Simulation summary

crystal & space group & case & theory & result \\
\hline
V2AlC MAX phase & P63/mmc & -1.5% biaxial strain in the (10-10) plane, other dimensions held & r²SCAN+D3(BJ)-ATM & DOS within ~0.2 eV of E$_{F}$ 0.510 states/eV per atom; strain energy 7.812 meV/atom; mean in-plane stress σ$_{∥}$ (positive = tensile) -7.562 GPa \\
NbMo$_{3}$ intermetallic & Immm & - & DFT-r2SCAN & DOS within ~0.2 eV of E$_{F}$ 0.473 states/eV per atom; mean Fermi speed 7.363 10⁵ m/s; ħω_p (directional average) 7.601 eV; orientation-averaged ρλ product 7.785 10⁻¹⁶ Ω m² \\
vanadium molybdenum nitride VMoN$_{2}$ & Amm2 & - & DFT-r2SCAN & DOS within ~0.2 eV of E$_{F}$ 0.480 states/eV per atom \\
Ca$_{2}$Ga$_{3}$ intermetallic & Immm & - & DFT-HSE06 & DOS within ~0.2 eV of E$_{F}$ 0.467 states/eV per atom \\
MoNbCN & P21/m & - & DFT-r2SCAN & DOS within ~0.2 eV of E$_{F}$ 0.400 states/eV per atom \\
Hf$_{3}$Cu intermetallic & P4/mmm & - & DFT-r2SCAN & DOS within ~0.2 eV of E$_{F}$ 0.773 states/eV per atom; mean Fermi speed 2.686 10⁵ m/s; ħω_p (directional average) 2.900 eV; ħω_p,ab 3.184 eV; Drude plasma energy ħω_p along the c axis 2.228 eV; orientation-averaged ρλ product 21.03 10⁻¹⁶ Ω m² \\
TaNi$_{6}$Al intermetallic & P4/mmm & - & HISS & DOS within ~0.2 eV of E$_{F}$ 0.112 states/eV per atom \\
3R-niobium diselenide & - & -0.5% uniaxial strain along [11-20] & DFT-r2SCAN & DOS within ~0.2 eV of E$_{F}$ 0.911 states/eV per atom; mean Fermi speed 2.368 10⁵ m/s \\
Y$_{2}$AuCu intermetallic & Amm2 & - & DFT-PBEsol & DOS within ~0.2 eV of E$_{F}$ 0.797 states/eV per atom; mean Fermi speed 3.259 10⁵ m/s; G$_{VRH}$ 16.82 GPa; Hill-averaged Young's modulus 47.25 GPa; ħω_p (directional average) 3.705 eV; orientation-averaged ρλ product 15.12 10⁻¹⁶ Ω m² \\
NbCo$_{4}$Ag intermetallic & F$\bar{4}$3m & - & rMS-RPBEl & DOS within ~0.2 eV of E$_{F}$ 1.095 states/eV per atom; spin polarisation of the electronic states near the Fermi level -50.40 %; largest on-site spin moment 1.423 Bohr magnetons \\
WSi$_{3}$C$_{4}$ & Amm2 & - & rSCAN & DOS within ~0.2 eV of E$_{F}$ 0.268 states/eV per atom \\
MgInZn$_{2}$ intermetallic & Cmmm & - & DFT (LDA) & DOS within ~0.2 eV of E$_{F}$ 0.336 states/eV per atom; mean Fermi speed 12.08 10⁵ m/s \\
La2CdCu & Pm & on the lattice of La2AuCu & DFT-HSE06 & DOS within ~0.2 eV of E$_{F}$ 0.836 states/eV per atom; mean Fermi speed 2.529 10⁵ m/s \\
MgYGaGe2 & P3m1 & - & MS-B86bl & DOS within ~0.2 eV of E$_{F}$ 0.166 states/eV per atom \\
PtAuAg$_{2}$ intermetallic & R3m & - & DFT-r2SCAN & DOS within ~0.2 eV of E$_{F}$ 0.333 states/eV per atom; mean Fermi speed 9.872 10⁵ m/s \\
AgSb$_{2}$Sn & P4mm & - & WC & DOS within ~0.2 eV of E$_{F}$ 0.549 states/eV per atom; mean Fermi speed 8.488 10⁵ m/s \\
Y2CuTe & R3m & on the lattice of Y2PdTe & DFT (LDA) & DOS within ~0.2 eV of E$_{F}$ 0.837 states/eV per atom; mean Fermi speed 2.732 10⁵ m/s \\
BaPtIn$_{3}$ intermetallic & I4mm & - & TM & DOS within ~0.2 eV of E$_{F}$ 0.503 states/eV per atom \\
ZrWAg & P4/nmm & - & DFT-r2SCAN & DOS within ~0.2 eV of E$_{F}$ 0.559 states/eV per atom; ħω_p (directional average) 4.264 eV; ħω_p,ab 4.525 eV; Drude plasma energy ħω_p along the c axis 3.688 eV; orientation-averaged ρλ product 14.17 10⁻¹⁶ Ω m²; resistivity–mean free path product in the basal plane 13.25 10⁻¹⁶ Ω m² \\
Ta$_{2}$WTi intermetallic & Fm$\bar{3}$m & on the lattice of Ta2WRu & OFR2 & DOS within ~0.2 eV of E$_{F}$ 1.371 states/eV per atom \\
ZnP$_{2}$ (zinc diphosphide) & P$\bar{3}$m1 & - & DFT (LDA) & DOS within ~0.2 eV of E$_{F}$ 0.271 states/eV per atom; mean Fermi speed 9.764 10⁵ m/s \\
lutetium sulfide Lu$_{3}$S$_{2}$ & R$\bar{3}$m & - & BEEF-vdW & DOS within ~0.2 eV of E$_{F}$ 0.702 states/eV per atom \\
SnHf3CGe3 & P3m1 & - & HISS+SOC & DOS within ~0.2 eV of E$_{F}$ 0.067 states/eV per atom \\
hcp silver & - & - & v2-sregTM & DOS within ~0.2 eV of E$_{F}$ 0.283 states/eV per atom; mean Fermi speed 13.40 10⁵ m/s \\
ScHfZr3 & Cm & +0.8% biaxial strain in the (001) plane & vdW-DF2 & DOS within ~0.2 eV of E$_{F}$ 1.619 states/eV per atom; strain energy 1.131 meV/atom; mean in-plane stress σ$_{∥}$ (positive = tensile) 0.954 GPa \\
calcium gallium nitride Ca$_{3}$GaN & Pm$\bar{3}$m & - & r²SCAN+D3(BJ) & DOS within ~0.2 eV of E$_{F}$ 0.647 states/eV per atom \\
tin oxide Sn$_{4}$O$_{5}$ & I4/m & - & DFT-HSE06 & DOS within ~0.2 eV of E$_{F}$ 0.278 states/eV per atom \\
Ga$_{4}$NP$_{2}$Sb & P3m1 & +2% uniaxial strain along [1-100], other dimensions held & HISS & DOS within ~0.2 eV of E$_{F}$ 0.069 states/eV per atom; strain energy 2.364 meV/atom; σ$_{uniaxial}$ (tensile > 0) 1.344 GPa \\
HgSbAs & R3m & - & PBEsol+D3 & DOS within ~0.2 eV of E$_{F}$ 0.301 states/eV per atom; mean Fermi speed 7.937 10⁵ m/s \\
VMoSi4 & C2/m & - & rev-vdW-DF2 & DOS within ~0.2 eV of E$_{F}$ 0.357 states/eV per atom \\
V$_{2}$Ni$_{2}$PtPd intermetallic & Pmm2 & -0.5% biaxial strain in the (100) plane & DFT (LDA) & DOS within ~0.2 eV of E$_{F}$ 0.858 states/eV per atom \\
yttrium nickel cadmium silicide YNiCdSi$_{2}$ & I$\bar{4}$m2 & - & mBEEF & DOS within ~0.2 eV of E$_{F}$ 0.226 states/eV per atom \\